DFT results

SCAN run on rhombohedral Al2Ga2ScN5 [No. 160], +0.5% (0001) biaxial strain finished: theoretical lowest direct bandgap = 2.941 eV